We ran HSE06 on r²SCAN geometries on an H atom (neighbours Ga at 1.64 Å (which has 3 O), Zn at 1.71 Å (3 O); nearest O at 2.75 and 2.76 Å) at an O vacancy holding two H (charge 0; as two H on metals; the missing O was bonded to 1 In, 1 Ga and 2 Zn; nearest metals Ga at 1.9 Å, Zn at 2.2 Å, In at 2.4 Å, Zn at 2.5 Å and Ga at 3.5 Å) in amorphous InGaZnO₄ cooled from the melt at 3 K/ps (remark: such values missed their lab check, which had only other elements; a learned potential made the glass) and found that its C_Q(²H) is 0.081 MHz and its quadrupolar asymmetry is 0.27.